scalar-relativistic r2SCAN predicts that the B–Zn pair (neutral atoms, isolated) (lowest electronic state found) has a HOMO energy at 0.8 Å of -6.16 eV, a HOMO energy at 0.9 Å of -6.10 eV, a HOMO energy at 1 Å of -5.97 eV, a HOMO energy at 1.1 Å of -5.80 eV, a HOMO energy at 1.2 Å of -5.61 eV and a HOMO energy at 1.3 Å of -5.42 eV. scalar-relativistic r2SCAN predicts that an isolated pair of neutral Cl and Y atoms (lowest electronic state found) has a HOMO energy at 0.5 Å of -5.16 eV, a HOMO energy at 0.6 Å of -5.18 eV, a HOMO energy at 0.7 Å of -5.42 eV, a HOMO energy at 0.8 Å of -3.69 eV, a HOMO energy at 0.9 Å of -2.58 eV and a HOMO energy at 1 Å of -3.12 eV. scalar-relativistic r2SCAN gives the O–Cu pair (neutral atoms, isolated) (lowest electronic state found) a HOMO energy at 0.125 Å of -5.60 eV, a HOMO energy at 0.15 Å of -6.98 eV, a HOMO energy at 0.2 Å of -6.11 eV, a HOMO energy at 0.25 Å of -5.12 eV, a HOMO energy at 0.3 Å of -4.47 eV and a HOMO energy at 0.35 Å of -6.14 eV. scalar-relativistic r2SCAN gives the Mg–As pair (neutral atoms, isolated) (lowest electronic state found) a HOMO energy at 0.2 Å of -2.63 eV, a HOMO energy at 0.25 Å of -3.64 eV, a HOMO energy at 0.3 Å of -3.25 eV, a HOMO energy at 0.35 Å of -2.89 eV, a HOMO energy at 0.4 Å of -2.94 eV and a HOMO energy at 0.45 Å of -3.48 eV.